{"formula": "hydroxylated anatase TiO2(001), with 4.7 terminal OH per nm²", "case": "etch step HBr(g) → Br (on 1 Ti) + H (on 1 O) (HBr splitting its H-Br bond, starting over Ti and O), 1.28 nm² cell", "xc": "HSE06-D3(BJ)//r2SCAN+rVV10", "remark": "not checked against measurements", "adsorption energy before reaction (negative if bound) [eV]": -0.35, "reaction energy (from the separated reactants to the product) [eV]": -0.59}
{"formula": "gaseous ScMe2", "case": "name: dimethylscandium", "xc": "PBE0-D3(BJ)//ωB97X-D3(BJ)", "remark": "not checked against measurements", "vertical ionization energy [eV]": 6.15, "adiabatic ionization energy [eV]": 6.02, "vertical electron affinity [eV]": 0.62, "adiabatic electron affinity [eV]": 0.66, "anion vertical detachment energy [eV]": 0.66}
{"formula": "GaN (gallium nitride)", "case": "N_i-H_i pair, charge +1, spin 1/2, about C1 symmetry, nucleus: Ga with 4 N at 1.90 to 1.94 Å, 1.92 Å from the atom with the most spin", "xc": "DD-PBE0 on HSE06 geometries", "quadrupole coupling eQVzz/h of ⁶⁹Ga [MHz]": 24.4, "net spin on the atom (in its Voronoi cell) [electrons]": -0.004}
{"formula": "free pair of neutral aluminum and palladium atoms", "case": "lowest electronic state found, head-on collision, by centre-of-mass energy", "xc": "scalar-relativistic Hartree-Fock", "remark": "not checked against measurements", "distance of closest approach (at 1000 eV) [Å]": 0.521, "distance of closest approach (at 3000 eV) [Å]": 0.3516}
{"formula": "TiO2 (rutile phase, 8-f.u. supercell, 1 Ti replaced with Zr)", "case": "(110) film clamped to the lattice of RuO2, space group P1, the ideal rutile cell's axes a ≤ b", "xc": "r2SCAN+rVV10", "remark": "this method missed its lab check; functionals give different space groups; for one orientation of the dopants; the cell is polar, so this may be a frozen ferroelectric's response; r2SCAN+rVV10 missed a lab check of how strain shifts anatase's soft mode; undoped rutile TiO2 comes out much too soft", "soft-mode frequency along a [cm-1]": 66, "soft-mode frequency along b [cm-1]": 26, "soft-mode frequency along c [cm-1]": 26, "soft-mode share of the ionic permittivity along a": 0.14, "soft-mode share of the ionic permittivity along b": 0.29, "soft-mode share of the ionic permittivity along c": 0.66}
{"formula": "gaseous TiF2(OH)⁻", "case": "singlet, anion of: difluoro(hydroxo)titanium", "xc": "r2SCAN-D4//ωB97X-D3(BJ)", "electronic energy of the triplet relative to the singlet [eV]": 0.12}
{"formula": "P2O5-SiO2 glass with an atomic ratio Si:P of 8:1 (model composition Si32P4O74)", "case": "one HCl molecule, at one cell's bottleneck, in a ring of 9 Si, 1 P and 10 O atoms, centred 2.23 Å from the nearest atom of the undisturbed glass, closest contact H to O 2.14 Å", "xc": "PBE0-D3(BJ) on r2SCAN+rVV10 geometries", "remark": "not checked against measurements; the glass is a bond-switching model; for the intact gas, which may also react with the glass", "barrier to permeation (highest point of the easiest path through the glass, relative to the free gas) [eV]": 0.96, "barrier to diffusion (highest point of the easiest path through the glass, relative to the lowest site) [eV]": 1.30}
{"formula": "indium gallium oxide (amorphous, 1 In per 5 Ga)", "case": "Ga atom (neighbours O at 1.89, 1.92, 2.02 and 2.04 Å; nearest metal Ga at 3.08 Å; 1.86 Å from the defect) with the most spin in its sphere at an O vacancy (charge +1; the missing O was bonded to 1 In and 2 Ga; nearest metals Ga at 1.9 Å, In at 2.2 Å, Ga at 2.4 Å, Ga at 3.4 Å and Ga at 3.7 Å)", "xc": "LAK on r2SCAN geometries", "remark": "a learned potential made the glass; this form is never the stable one in HSE06", "net s spin on the atom (in its PAW sphere) [electrons]": 0.102, "net p spin on the atom (in its PAW sphere) [electrons]": 0.082, "net d spin on the atom (in its PAW sphere) [electrons]": 0.009}